DFT results

Compound & System & Theory & Remark & Result \\
\hline
beta-trisilicon tetranitride & Fe interstitial (Fe(i)), spin state with total moment 2 μB for defect charge 0 and 3 μB for defect charge -1, metastable form of the defect at charge 0 & HISS & a lower electronic state was found & offset ΔQ of the potential energy curve minima for charge states 0 and -1 4.62 amu^½ Å; ΔR_max between charge states 0 and -1 0.48 Å \\
H3PO4-mediated Si–O bond hydrolysis in Si(OH)3–OSi(OH)3 (SiO2 cluster model) in water & 3 added explicit waters, c(etchant) = 1 mol/L, along the associative path & LC-ωPBE-D3(BJ)/SMD//B3LYP-D4 & this method missed its lab check & ΔG(separated reactants → reactant complex) at 25 °C -0.1 kJ mol⁻¹; Gibbs free energy of the first transition state (Si-O bond formation) relative to the separated reactants at 25 °C 63.7 kJ mol⁻¹; ΔG for forming the first intermediate, an adduct, from the separate reactants at 25 °C 57.6 kJ mol⁻¹; ΔG‡(TS3) relative to separated reactants (Si–O scission + 2 H transfers, 25 °C) 89.9 kJ mol⁻¹; Gibbs free energy of the product complex relative to the separated reactants at 25 °C 18.5 kJ mol⁻¹ \\
gaseous CrOBr3⁺ & singlet, cation of: tribromooxochromium & ωB97X-D3(BJ) & a ground state's spin is unsure & energy of zero-point vibrations 0.209 eV; lowest harmonic frequency 103 cm^-1; highest normal-mode frequency (harmonic) 1229 cm^-1 \\
zircon-type ZrSiO4 & Sn-on-Zr substitution (Sn(Zr)) & r²SCAN & - & nearest-neighbour Sn–O distance, charge state 0 2.10 Å; displacement of Sn from the lattice site in charge state 0 0.00 Å \\
Pt/1H-MoS2 monolayer with one upper-face S monovacancy (one Pt atom, no substrate) & - & r2SCAN+rVV10 & this method missed its lab check & adsorption energy at the most stable site, relative to the isolated atom (positive = bound) 5.80 eV; transition-state energy for penetration relative to the free atom -0.08 eV; adsorption energy at the most stable site relative to bulk Pt, negative if more stable than the bulk 0.31 eV; ETS for penetration vs. bulk Pt 6.03 eV; energy at the most stable site relative to an adatom on the pristine sheet -2.68 eV; ΔETS for passing through the sheet (ref. adatom on pristine sheet) 3.04 eV \\
interstitial O in amorphous InGaZnO4 & at a site where it rests at charge 0 as a peroxide ion, with O bonded to Ga at 1.94 Å, In at 2.21 Å, and O bonded to In at 2.10 Å, Zn at 2.17 Å & HSE & a learned potential made the glass; not checked against measurements, and a related check on crystals missed; one site in one model & trap level Et − Ev (0/2-) 1.13 eV \\
ionization of [Ga(C5H7O2)(H2O)4]²⁺ in water to H⁺ and the conjugate base [Ga(C5H7O2)(OH)(H2O)3]⁺ & ligand, in any protonation state: acetylacetonate & ωB97M-V/SMD//B3LYP-D4 with 12 explicit outer waters & this method missed its lab check; the method's mean absolute error on like measurements is 1.6 log units & acid ionization constant (pK_a) at 25 °C 5.0; ΔG° of reaction at 25 °C 28.5 kJ mol⁻¹ \\
surface reaction SiCl3N(C(CH3)(NCH3))(CH3)(ads) → SiCl2N(C(CH3)(NCH3))(CH3)(ads) + Cl(ads) on NiSi2(111) with Si termination & - & RPBE//rev-vdW-DF2 & not checked against measurements; a lower, chelated state may have been missed & surface reaction energy ΔE, each adsorbate in its own cell -1.11 eV \\
p(2×2)-O/Ir(111) (0.25 ML, fcc hollow) & C atom (bonded to F and 2 C, and to Ir of the surface; one of 2 alike) of intact adsorbed hexafluorobutadiene, surface concentration Γ = 0.98 nm⁻² & r2SCAN on r2SCAN+rVV10 geometries & at best metastable, as a reacted form is lower; a bond of the surface opens & Bader effective charge of carbon in the ground state 0.57 e; final-state Bader charge of C, including the core-hole charge -0.39 e; ΔN_Bader of the adsorbate (core-hole state minus ground state, overestimates charge transfer) 0.88; CLS_max − CLS_min for C 1s over like atoms (initial state) 0.32 eV \\
elementary step HfNCl2* + H* → HfNCl* + HCl* on Hf/N-terminated HfN(100) & - & r2SCAN+rVV10//rev-vdW-DF2 & the same calculation in rev-vdW-DF2 missed its lab check; the program warned about an electronic state; freeing the products takes more than this barrier; a much lower path may exist; only an estimate, as no saddle converged; a reactant or product has no intact minimum & barrier height from the separately adsorbed reactants 3.28 eV \\
amorphous phase of In-Ga-Zn-O with 5:1:3 cation stoichiometry & O vacancy holding one H (charge 0; as H on metal; the missing O was bonded to 2 In, 1 Ga and 1 Zn; nearest metals Ga at 2.0 Å, In at 2.1 Å, In at 2.2 Å, Zn at 2.4 Å and In at 3.4 Å) & HSE06 on r2SCAN geometries & not checked against measurements; a learned potential made the glass; this form is never the stable one in HSE06 & rms EPR linewidth ΔB_rms (whole pattern, In, Ga and H hyperfine structure) 564.6 mT; overall ESR hyperfine broadening from In, Ga and H nuclei (standard deviation σ, single dominant nucleus excluded) 7.9 mT; participation ratio (PR) of the spin density as a fraction of a roughly 170-atom cell 0.030 \\
Rb–Ta pair (neutral atoms, isolated) & lowest-energy state found, with respect to the isolated atoms & scalar-relativistic LDA & not checked against measurements; lacks spin-orbit coupling, which matters here & interaction energy at a separation of 1.1 Å 141.5 eV; interaction energy at a separation of 1.2 Å 92.78 eV; interaction energy at a separation of 1.3 Å 61.72 eV; interaction energy at a separation of 1.4 Å 40.75 eV; interaction energy at a separation of 1.5 Å 26.87 eV; interaction energy at a separation of 1.6 Å 17.61 eV \\